First-principles data

Calculations on Ga incorporated on the Zn sublattice (Ga_Zn) (site 1 of 3) in ordered Hg₀.₄Zn₀.₆Se (Cm) (1 in 9) with PBEsol (remark: doubtful) yield a substitution energy of 0.82 eV.
Calculations on Ir incorporated on the Pt sublattice (Ir_Pt) in rhodium platinum silicide RhPtSi (F-43m) (1 in 8) with HSE06 yield a substitution energy of 0.54 eV.
Calculations on Sn incorporated on the Ga sublattice (Sn_Ga) in intermetallic PtPdAgGa (P4mm) (1 in 8) with PBEsol yield a substitution energy of 0.97 eV.
Calculations on Al incorporated on the Ga sublattice (Al_Ga) (site 3 of 3) in intermetallic Mg₂AgGa₈ (Cmmm) (1 in 24) with PBEsol yield a substitution energy of 0.08 eV.
With r²SCAN+SOC, we obtain for Ta substituting for Nb in L12 NbRu3 (Pm-3m) (1 in 8) (remark: doubtful: it includes the strain energy of another functional's geometry) a substitution energy of -0.22 eV.
Calculations on Ta incorporated on the vanadium sublattice (Ta_V) in scheelite scandium vanadate (1 in 8) with LDA (remark: doubtful: it includes the strain energy of another functional's geometry) yield a substitution energy of -1.56 eV.
Calculations on S incorporated on the O sublattice (S_O) (site 2 of 2) in fergusonite lanthanum niobate (1 in 16) with LDA (remark: doubtful: it includes the strain energy of another functional's geometry) yield a substitution energy of 3.91 eV.
With optB86b-vdW, we obtain for Hf incorporated on the Nb sublattice (Hf_Nb) in A15 Nb₃Si (1 in 24) (remark: doubtful: it includes the strain energy of another functional's geometry) a substitution energy of 0.31 eV.
Calculations on Si incorporated on the Al sublattice (Si_Al) in ordered In₀.₅Al₀.₅As (P3m1) (1 in 9) with MS2 (remark: doubtful: it includes the strain energy of another functional's geometry) yield a substitution energy of 2.15 eV.
With r²SCAN+D3(BJ), we obtain for Sn incorporated on the Al sublattice (Sn_Al) (site 1 of 3) in Al3 As2 Ga1 N2 (Pm) (1 in 12) a substitution energy of 2.29 eV.
Calculations on Sb substituting for Te (site 2 of 2) in ZrTe2 (P63mc) (1 in 16) with r2SCAN (remark: doubtful: it includes the strain energy of another functional's geometry) yield a substitution energy of 1.53 eV.
Calculations on P incorporated on the O sublattice (P_O) (next to 2 Cu) in dicalcium cuprate (Immm) (1 in 15) with SevenNet-0 (machine-learned potential) yield a substitution energy of 4.81 eV.
With HSE06, we obtain for Nb substituting for Ti in HfTi2B4 (Immm) (1 in 10) a substitution energy of -0.13 eV.
With PBEsol, we obtain for F incorporated on the N sublattice (F_N) (next to 6 Zr) in ordered Hf₀.₂₅Zr₀.₇₅N (P4/mmm) (1 in 16) a substitution energy of 0.68 eV.
Calculations on Ta incorporated on the Lu sublattice (Ta_Lu) in beta-lutetium pyrosilicate (1 in 6) with HSE06 yield a substitution energy of 5.57 eV.
Calculations on Mg substituting for Na in Na2RuF6 (P-31m) (1 in 6) with PBEsol yield a substitution energy of -1.67 eV.
Calculations on Bi substituting for Ti (site 3 of 4) in Ti5Nb3CN7 (Cm) (1 in 10) with PBEsol yield a substitution energy of 8.35 eV.
With HSE06, we obtain for N substituting for O (site 3 of 3) in Rb2LiAsO4 (Cmc21) (1 in 24) a substitution energy of 5.04 eV.
With r2SCAN, we obtain for Sn incorporated on the Pb sublattice (Sn_Pb) in intermetallic Yb₂Au₂Pb (P4/mbm) (1 in 6) a substitution energy of -0.15 eV.
Calculations on As incorporated on the Se sublattice (As_Se) (site 1 of 2) in Cd7 Mg1 Se3 Te5 (Cm) (1 in 6) with PET-OMat-S (machine-learned potential) yield a substitution energy of 1.53 eV.
Calculations on Te incorporated on the P sublattice (Te_P) (site 4 of 4) in B3 P2 Sb1 (P3m1) (1 in 16) with WC (remark: doubtful: it includes the strain energy of another functional's geometry) yield a substitution energy of 2.69 eV.
With LAK, we obtain for Li incorporated on the Zn sublattice (Li_Zn) (site 1 of 3) in Cd3 S5 Se1 Zn3 (P1) (1 in 6) (remark: doubtful: it includes the strain energy of another functional's geometry) a substitution energy of 0.40 eV.
With PBEsol, we obtain for P incorporated on the N sublattice (P_N) in iron rhodium cobalt nitride FeRhCo₂N (P2/m) (1 in 6) a substitution energy of 0.66 eV.
With r2SCAN, we obtain for Sb incorporated on the Si sublattice (Sb_Si) (9-fold site) in La5 O1 Si3 (Fmmm) (1 in 12) a substitution energy of -0.96 eV.
With r2SCAN, we obtain for S incorporated on the N sublattice (S_N) (site 3 of 3) in C1 N3 Nb2 Ti2 (P4mm) (1 in 12) a substitution energy of 2.81 eV.
With HSE06, we obtain for Sn substituting for V in LiVSe2 (R3m) (1 in 7) (remark: doubtful: it includes the strain energy of another functional's geometry) a substitution energy of -2.07 eV.
With PET-OMAD-S (machine-learned potential), we obtain for Al substituting for Sn (site 1 of 3) in La2Pd3ZnSn4 (C222) (1 in 12) a substitution energy of -0.21 eV.
With HSE06, we obtain for Lu incorporated on the Ti sublattice (Lu_Ti) in tetragonal strontium titanium oxide (I4/mcm) (1 in 8) (remark: doubtful: it includes the strain energy of another functional's geometry) a substitution energy of 3.58 eV.
With MACE-MPA-0 (machine-learned potential), we obtain for As incorporated on the Ge sublattice (As_Ge) (next to 6 Os and 3 Sc) in scandium osmium germanide ScOsGe (P-62m) (1 in 9) a substitution energy of 0.01 eV.
Calculations on Bi incorporated on the Sn sublattice (Bi_Sn) in tin ditelluride (P6₃mc) (1 in 8) with r²SCAN+D3(BJ) yield a substitution energy of 0.33 eV.
With PBEsol, we obtain for Pd incorporated on the Ni sublattice (Pd_Ni) in calcium nickel oxide Ca₄NiO₆ (R-3c) (1 in 4) a substitution energy of 0.74 eV.
Calculations on Ge substituting for N (site 2 of 2) in Mg3N2 (Ia-3) (1 in 16) with LDA (remark: doubtful: it includes the strain energy of another functional's geometry) yield a substitution energy of 5.53 eV.